Simulation summary

Crystal, Case, Method, Remark, Result
Mg_Si defect 2.8 Å beneath the Si/Ti-terminated (131) surface of C54 TiSi2, axes a < b < c, rev-vdW-DF2, -, height of Mg above the clean surface's top atoms -2.81 Å; displacement of Mg from the lattice site 0.05 Å; distance from Mg to the nearest Si 2.60 Å; distance from Mg to the nearest Ti 2.67 Å; Bader charge of Mg 1.44 e; largest displacement of a host atom 0.19 Å
amorphous In-Ga oxide (In:Ga = 1:2), "H atom (of a hydroxyl; nearest O at 0.986 and 1.74 Å; its O has Ga at 1.86 Å (which has 4 O), In at 2.26 Å (5 O)) at interstitial H (charge -1; as a hydroxyl; nearest metals Ga at 2.4 Å, In at 2.7 Å, Ga at 2.8 Å, Ga at 3.1 Å and Ga at 3.2 Å)", r2SCAN meta-GGA, "such values missed their lab check, which had only other elements; a learned potential made the glass; metals trap two of the electrons, and in HSE06 such forms are almost never as stable as charge +1; includes a lasting rearrangement of the glass", quadrupole coupling C_Q of ²H 0.230 MHz; field-gradient asymmetry η 0.09
amorphous indium-gallium oxide (2:1 In:Ga), "O atom (neighbours Ga at 1.91 Å (which has 4 O), Ga at 1.98 Å (5 O), In at 2.28 Å (6 O), In at 2.32 Å (6 O)), defect-free, quenched sample 7, 1 eV broadening, energy scale calibrated to ZnO's measured peak", r2SCAN with a full core hole, such values missed their lab check; a learned potential made the glass, onset of the O K-edge absorption (where the cross-section reaches 0.25 Mb) 532.68 eV; centroid of the O K-edge absorption (over 528 to 548 eV) 538.25 eV; peak energy of the O K-edge absorption (1st of 2 peaks) 534.5 eV; peak energy of the O K-edge absorption (2nd of 2 peaks) 538.8 eV
amorphous indium-gallium oxide (1:1 In:Ga), "In atom (neighbours O at 2.06, 2.08, 2.15, 2.24, 2.40 and 2.56 Å; nearest metal Ga at 3.06 Å; 5.25 Å from the defect) at an O vacancy holding one H (charge 0; as H on metal; the missing O was bonded to 3 In and 1 Ga; nearest metals Ga at 2.1 Å, In at 2.5 Å, In at 2.7 Å, In at 3.2 Å and In at 3.2 Å)", HSE06 on r2SCAN geometries, not checked against measurements; a learned potential made the glass; this method's Ga and In couplings were 30 to 70% too small in two measured radicals; the isotropic part lacks core polarization; this form is never the stable one in HSE06, isotropic ¹¹⁵In hyperfine coupling 48.6 MHz; principal ¹¹⁵In hyperfine value (smallest in size) 44.4 MHz; principal ¹¹⁵In hyperfine value (middle in size) 44.6 MHz; principal ¹¹⁵In hyperfine value (largest in size) 56.7 MHz
amorphous gallium-zinc oxide (1:2 Ga:Zn), "Zn atom (bonded to 4 O; 3.82 Å from the defect) at an O vacancy holding one H (charge -1; as H on metal; the missing O was bonded to 1 Ga and 3 Zn; nearest metals Zn at 1.8 Å, Zn at 1.9 Å, Ga at 2.3 Å, Zn at 2.4 Å and Zn at 3.3 Å)", LAK on r2SCAN geometries, "such values missed their lab check; a learned potential made the glass; metals trap two of the electrons, and in HSE06 such forms are almost never as stable as charge +1; includes a lasting rearrangement of the glass", quadrupole coupling C_Q of ⁶⁷Zn 25.6 MHz
alpha-GaN, "(Si_Ga + Fe_Ga) complex, charge +1, spin 5/2, about C1 symmetry, nucleus: Ga with 4 N at 1.93 to 2.01 Å, 3.15 Å from the atom with the most spin", r2SCAN on HSE06 geometries, the isotropic part lacks core polarization; in a test radical the isotropic part was over 25% off the all-electron value, isotropic ⁶⁹Ga hyperfine coupling a 8.32 MHz; axial ⁶⁹Ga hyperfine coupling b (A∥ = a + 2b) 1.04 MHz
a-In–Ga–Zn–O with cation ratio In:Ga:Zn = 2:3:1, "In atom (bonded to 5 O; to 4 O without the defect; 3.83 Å from the defect) at an O vacancy holding one H (charge +1; as H on metal; the missing O was bonded to 2 Ga and 1 Zn; nearest metals Ga at 1.7 Å, Zn at 2.2 Å, Ga at 2.2 Å, Zn at 2.8 Å and Ga at 3.2 Å)", r2SCAN meta-GGA, "not checked against measurements; a learned potential made the glass; includes a lasting rearrangement of the glass; without the cell's charged background, about 0.2 eV higher per unit of positive charge; with the core hole its sign may differ", initial-state In 1s binding-energy shift (relative to its element's mean in the defect-free film) 0.10 eV; initial-state In 1s binding-energy shift (relative to the same atom without the defect) -0.26 eV
gas-phase dissociative electron attachment e⁻ + Co(CO)2(NO)(NCMe) → Co(CO)(NO)(NCMe)⁻ (rearranged) + CO, NCMe: acetonitrile, ωB97M-V//ωB97X-D3(BJ), not checked against measurements; the double hybrid and the other functionals disagree; spin-contaminated, thermochemical threshold energy at 0 K 0.06 eV
gas-phase dissociative electron attachment e⁻ + PMe2Ph → PMePh⁻ + CH3, -, CCSD(T)//ωB97X-D3(BJ), not checked against measurements, thermochemical threshold energy at 0 K 1.66 eV
c-Si, "(Fe_i + Al_Si) complex, net spin 4 μB at charge +1 and 3 μB at charge 0", HISS + one-dimensional multiphonon theory with HSE06 coupling, "from an extrapolated curve; such values missed their lab check badly, and real capture can be far faster", direct multiphonon capture cross-section at 300 K (hole capture at charge 0) 1.2e-16 cm²
gas-phase Cp protonolysis CpTa(CO)4 + HI → TaI(CO)4 + CpH, -, ωB97X-D3(BJ), -, reaction entropy at 298 K and 1 bar 21.7 J/(mol K); zero-point contribution to the reaction enthalpy 9.3 kJ/mol
"oxalic-acid wet-etch step cleaving the W-O bond of WO2(OH)-OWO2OH, a cluster representing WO3, in water", "3 further explicit waters, etchant at 1 mol/L, a path on which the metal first binds the new group", ωB97M-V/C-PCM//B3LYP-D4, "this method missed its lab check; the metal has fewer neighbors than in many solids, so may react far more easily than its film; the metal may hold too few waters; ωB97M-V's barriers on metals are below measured ones; forms with a further bridge, which can be much lower, were left out", "Gibbs energy barrier at 25 °C (largest rise from the reactants or any minimum reached first) 46.2 kJ/mol; log10 of the Eyring rate per bond in s⁻¹ (25 °C, 1 mol/L of etchant) 4.7"
NO on Mo(110) in the presence of preadsorbed Cp (2.3 × 10¹⁴ cm⁻²), 1.75 nm² cell, rev-vdW-DF2, -, shortest bond from adsorbate N to surface Mo 2.00 Å; shortest bond from adsorbate O to surface Mo 2.07 Å; N-O bond length within the adsorbate 1.46 Å
AlN(10-10) with one NH2 on each surface Al atom and one H on each surface N atom, "surface N atom (bonded to 2 H and Al, and to Al of the adsorbate; donating 2 H bonds to N; level with the adsorbate-free surface's top heavy atom) beside the adsorbed product of the step N-AlMe2* + N2H4 → N-AlMe(NHNH2)* + CH4 (earlier: AlMe3 monomer binds at N-H and loses Me as CH4), coverage 1.08 per nm²", PBEsol ΔSCF on r2SCAN+rVV10 geometries, "its lab check passed, but had no case like this; the product may have lower forms", "core-level N 1s binding energy (from the vacuum level of the adsorbate-free surface, calibrated to one measured line) 402.62 eV; core-level N 1s binding-energy shift (relative to the substrate's own line) 1.68 eV"
amorphous indium-zinc oxide (1:3 In:Zn), "Zn atom (neighbours O at 1.97, 2.00 and 2.09 Å; H at 1.67 Å; nearest metal Zn at 2.88 Å; 1.67 Å from the defect) at an O vacancy with one H 2.2 Å away (charge -1; as H on metal; the missing O was bonded to 1 In and 3 Zn; the metals nearest to the vacant site are Zn at 1.6 Å, In at 1.9 Å, Zn at 2.1 Å, Zn at 2.2 Å and Zn at 3.2 Å)", r2SCAN ΔSCF, "not checked against measurements; a learned potential made the glass; the structure isn't a minimum in HSE06; it may ionize in a larger cell; metals trap two of the electrons, and in HSE06 such forms are almost never as stable as charge +1; without the cell's charged background, about 0.2 eV higher per unit of positive charge", core-level Zn 2p binding-energy shift (relative to its element's mean in the defect-free film) 0.21 eV
gas-phase protolysis Rh(MeCp)(chd) + CH3CH2OH → Rh(CH3CH2O)(chd) + MeCpH, "MeCpH: 1-methylcyclopentadiene, chd: 1,3-cyclohexadiene", PBE0-D3(BJ)//ωB97X-D3(BJ), the same calculation in ωB97M-V missed its lab check on transition metals' reaction enthalpies, reaction enthalpy at 298 K 169.6 kJ/mol